Calculated properties

- ordered ZrIn0.5Al0.25Ga0.25 (Cmmm, #65), 2 + 2 superlattice: r2SCAN (remark: doubtful: differences from other cells or methods may come from unequal k-meshes, smearings or other settings) reflectivity at 589 nm 45.91 %, index of refraction n for 589 nm light 2.972, optical extinction coefficient at a wavelength of 589 nm 2.490, index of refraction n for 193 nm light 1.565, optical extinction coefficient at a wavelength of 193 nm 2.527
- In2SeS, sheet: HSE06@PBE calculated smallest valence-to-conduction band gap at the same k-point 2.534 eV